Calculated properties

When Ru–acac bond cleavage on Ru(10-15) (Ru(acac)(CO)$_2$* → Ru(CO)$_2$* + acac*) (acac: acetylacetonate) is calculated with rev-vdW-DF2 (remark: the barrier may be far too high, as the path may not begin at the reactant's lowest pose; DFT didn't follow the whole path), the Ru–O distance in the transition state, breaking bond is 3.27 Å, the transition-state imaginary-mode wavenumber with immobile slab atoms, sign dropped is 44 cm^-1, the net charge on the adsorbate at the saddle point (Bader partitioning) is -1.08 e and the ΔZPE‡ (forward) is -0.05 eV.